DFT results

amorphous SiO₂ surface with OH at an areal density of 4.1 nm⁻², C atom (in C16H41HfN4; bonded to 2 H, N and C; C-N 1.45 Å, C-C 1.52 Å; one of 5 alike) of reacted Hf(NEt2)4 (turned into C16H41HfN4 (with H from the slab, on O)), coverage = 0.34/nm2; r2SCAN ΔSCF on r2SCAN+rVV10 geometries (remark: not checked against measurements; one small patch, and a learned potential made the glass; the surface is metastable, as it has a lower form; other products may be lower); core-level C 1s binding-energy shift (relative to C bonded to 2 H, N and C in gaseous Hf(NEt2)4, a mean over 8 such atoms) -0.05 eV; initial-state part of the C 1s shift (relative to C bonded to 2 H, N and C in gaseous Hf(NEt2)4, a mean over 8 such atoms) 0.35 eV; final-state (screening) part of the C 1s shift (relative to C bonded to 2 H, N and C in gaseous Hf(NEt2)4, a mean over 8 such atoms) -0.40 eV